Simulation summary

We ran DFT-r2SCAN on Nb2AsN (Pc) and found that its ρ is 7.409 g/cc, its mean nearest-neighbor separation is 2.219 Å, its cell length a is 4.426 Å, its lattice constant b is 5.050 Å, its lattice parameter c is 5.892 Å and its interaxial angle β in the conventional cell is 110.7 deg.
When a Sb-on-Mo substitution (site 1 of 4) in ordered MoS0.25Se1.75 (P3m1) (8.33% Sb) is calculated with GFN1-xTB (tight binding) (remark: doubtful: it relaxed to a cell whose proportions differ from the given one's by over 8%), the calculated energy gap between occupied and unoccupied states is 0.000 eV.
We ran revPBE on intermetallic PdAg3 (I4/mmm) and found that its density of states within about 0.2 eV of the Fermi energy is 0.286 states/eV per atom and its mean Fermi speed is 10.23 10⁵ m/s.
When a N-on-O substitution (site 2 of 8) in ordered Mg0.375Zn0.625O (Pm) (1 in 16) is calculated with DFT-PBEsol, the substitution energy E_sub is 4.49 eV.
When a neutral Ru monovacancy in ScRuP (scandium ruthenium phosphide) (P-62m) (27-atom cell, from the pure elements) is calculated with MACE-MPA-0 (machine-learned potential), the energy of formation is 1.40 eV.
We ran DFT-PBEsol on a (010) slab of Hf2CoNi3Si4 (hafnium cobalt nickel silicide) (Cm) (3.7 Å film) (remark: doubtful: the cells may differ in a second way, such as a distortion that only some of them made, so their differences needn't come from the stated change) and found that its workfunction is 4.47 eV.
We ran DFT-r2SCAN on a neutral Ni-on-Sn antisite in intermetallic Ni4AuCuSn2 (R-3m) (32-atom cell) and found that its density of states within about 0.4 eV of the Fermi energy is 0.652 states/eV per atom.
We ran DFT-PBEsol on a (11-20) slab of TlAlPAs (P3m1) (4.1 Å film) and found that its calculated band gap Eg is 1.65 eV.
We ran PBE+D3(BJ) on a sheet of HfSnSe4 (P2/m) (2 layers) and found that its energy of cleavage is 0.39 J/m².
We ran r2SCAN+D3(BJ) on a Ga-on-Si substitution (site 4 of 4) in SnSi4C3Ge2 (P3m1) (25% Ga) and found that its density of states within about 0.4 eV of the Fermi energy is 0.133 states/eV per atom.
We ran HSE06@PBE on a (100) slab of Al3PSb2 (Imm2) (6.3 Å film) and found that its VBM depth below vacuum is 5.51 eV.
We ran DFT-r2SCAN on neutral C at an interstitial site in L12 PtNi3 (32-atom cell, Ni-rich) (remark: doubtful: it includes the strain energy of another functional's geometry) and found that its energy of formation is 0.71 eV.
When the (0001) surface of KMo3S3 (P63/m) (10.9 Å film) is calculated with DFT (LDA), the mean nearest-neighbor separation is 2.524 Å, the slab thickness between the outermost nuclei is 8.702 Å and the minimum nearest-neighbour distance is 2.402 Å.
We ran DFT-PBE on a (010) slab of intermetallic TiMoAl6 (C2/m) (7.6 Å film) and found that its density of states within about 0.2 eV of the Fermi energy is 0.658 states/eV per atom.
When TaMoSe4 (tantalum molybdenum selenide) (P-6m2) (under -0.75% of biaxial strain in the (0001) plane) is calculated with r2SCAN+rVV10, the density of states within about 0.4 eV of the Fermi energy is 0.347 states/eV per atom.
When Ag6AsPO8 (P23) is calculated with DFT-PBEsol, the atomic volume is 13.7 Å³/atom.
When WMoN (I41md) is calculated with DFT-PBE, the atomic volume is 12.1 Å³/atom.
When a freestanding sheet of magnesium diiodide is calculated with DFT-PBEsol, the electron affinity (EA) is 2.77 eV.
When the (0001) surface of TaGeSi (P3212) (4.4 Å film) is calculated with DFT-PBE (remark: doubtful: it includes the strain energy of another functional's geometry), the surface formation energy is 1.82 J/m².
We ran SevenNet-l3i5 (machine-learned potential) on Li4ZnCdCl8 (F-43m) and found that its polycrystalline transverse sound velocity is 2.041 km s⁻¹ and its Debye temperature derived from elastic moduli is 244.8 K.
We ran DFT-PBE on a (110) slab of Li4C2PN3 (Amm2) (4.0 Å film) and found that its calculated band gap Eg is 3.30 eV.
When a freestanding sheet of In3Sb3SeS2Te6 is calculated with r2SCAN+D4 (remark: doubtful), the VBM depth below vacuum is 5.76 eV.
When a Li-on-Au substitution in intermetallic Ti6IrAu (Pm-3) (1 in 4) is calculated with DFT-PBEsol, the density of states within about 0.4 eV of the Fermi energy is 1.244 states/eV per atom.
When perovskite KNiF3 (Pm-3m) is calculated with DFT-HSE06 (remark: doubtful: a missing or small moment may come from starting with too little spin, or none), the calculated largest Eg near the Fermi energy is 2.606 eV and the calculated energy gap between occupied and unoccupied states is 0.000 eV. Experiment gives it a band gap of 6.2 eV (cubic perovskite, approximate value).